Simulation summary

BaB4O7 in Pnma, holes by r2SCAN with spin–orbit coupling -> Seebeck coefficient at 900 K and a carrier concentration of 1e+18 cm⁻³ 812 μV/K, Seebeck coefficient at 900 K and a carrier concentration of 1e+19 cm⁻³ 613 μV/K, Seebeck coefficient at 900 K and a carrier concentration of 1e+20 cm⁻³ 415 μV/K, Seebeck coefficient at 900 K and a carrier concentration of 1e+21 cm⁻³ 216 μV/K
Ba3Sc2F12 in P4/mbm, electrons by r2SCAN with spin–orbit coupling (remark: The electrons are so heavy that they may hop rather than move in bands, which the calculation assumes) -> Seebeck coefficient at 900 K and a carrier concentration of 1e+18 cm⁻³ -842 μV/K, Seebeck coefficient at 900 K and a carrier concentration of 1e+19 cm⁻³ -644 μV/K, Seebeck coefficient at 900 K and a carrier concentration of 1e+20 cm⁻³ -446 μV/K, Seebeck coefficient at 900 K and a carrier concentration of 1e+21 cm⁻³ -247 μV/K